DFT results

low-density a-InGaZnO4 model with ρ = 4.75 g·cm⁻³, Zn atom (bonded to 4 O; 3.92 Å from the defect) at interstitial H (charge +1; as a hydroxyl; nearest metals Ga at 2.4 Å, In at 2.7 Å, Zn at 2.9 Å, In at 2.9 Å and Zn at 3.2 Å) | HSE06 on r²SCAN geometries (remark: such values missed their lab check; a learned potential made the glass) | quadrupole coupling C_Q of ⁶⁷Zn 43.2 MHz